Computed values

bixbyite In₂O₃ (space group No. 206), substitutional rhenium impurity at the indium site (ReIn), In site with O coordination number 6 and average bond distance 2.19 Å, supercell moment 0 μB for charge +4, 1 μB for charge +3 by hybrid DFT (HSE06) (remark: from an extrapolated curve; such barriers missed their lab check, and real ones can be far lower) -> classical capture barrier from the configuration-coordinate curves (electron capture at charge +4) 0.39 eV
a-Zn₂SiO₄, reaction Si-O + H2 → Si-H + H-O of one molecule with one Si-O bond, one representative site: d(Si–O) = 1.6 Å, attacked Si neighbors 4 O, leaving O neighbors 1 Si + 2 Zn, ∠Si–O–X = 96°, 149° from this bond by PBE0-D3(BJ) on r2SCAN+rVV10 geometries (remark: the same calculation in r2SCAN+rVV10 missed its lab check on reaction energies; a learned potential made the glass; other bonds change too; the search is unsure in glasses with a metal; reducing the cations instead may be far more favourable; the attacked bond doesn't fully break) -> reaction energy (from the free gas and the empty glass, negative if favourable) 0.98 eV